First-principles data

Calculations on a surface Ti atom (bonded to 8 Si, and to N of the adsorbate; 0.2 Å above the adsorbate-free surface's top heavy atom) beside intact adsorbed Zr(NMe2)4 on bare TiSi2 (001) substrate (C54 phase) (0.64 nm⁻² coverage) with r²SCAN on r²SCAN+rVV10 geometries (remark: the thin slab distorts; the surface is metastable, as it has a lower form; a bond of the surface opens) yield a ground-state QTAIM charge of Ti of 1.35 e and a Q_Bader of Ti (final state, incl. core-hole charge) of 0.95 e.
Calculations on a surface Ti atom (bonded to 5 O, and to O of the adsorbate; 0.8 Å below the adsorbate-free surface's top heavy atom) beside intact adsorbed CoCp(CO)2 on clean anatase TiO2(101) (0.86 nm⁻² coverage) with r²SCAN on r²SCAN+rVV10 geometries yield a ground-state QTAIM charge of Ti of 2.28 e.
Calculations on an Ti atom inserted into amorphous LaAlO3 (defect charge 0, energetically preferred site of each cell, arithmetic mean over cells) with r2SCAN (remark: a learned potential made the glass; charge or spin leaves the guest in some cells) yield a QTAIM charge of Ti of 1.38 e and a total magnetic moment of 2 Bohr magnetons.
Calculations on a Ti atom (bonded to 4 N at 2.07 to 2.15 Å and 1 O at 2.14 Å; bonded to the added N; in the electrode's outer plane that the polarization points towards) at interstitial N (1.4 Å outside the electrode's outer plane that the polarization points towards) in a stack of o-phase Hf0.5Zr0.5O2 MIM stack with TiN(111) as both electrodes with r2SCAN (remark: one small model of the interface; the stack's own moments are left out) yield a ground-state QTAIM charge of Ti of 1.44 e.
With r2SCAN, we obtain for a B–Ti defect pair (B_Si–Ti_Hf) in hafnon (hafnium(IV) silicate) (charge -1, atom: Ti with 8 O at 2.00 to 2.65 Å, part of the defect) a Ti Bader charge q (ground state) of 2.38 e.
With r²SCAN on r²SCAN+rVV10 geometries, we obtain for a Ti atom (bonded to 4 O) of intact adsorbed Ti(OiPr)4 on bare Ru(0001) surface (0.63 nm⁻² coverage) a ground-state QTAIM charge of Ti of 2.12 e, a Q_Bader of Ti (final state, incl. core-hole charge) of 1.77 e and an adsorbate Bader electron gain in the core-hole state (overstates charge transfer) of 1.13.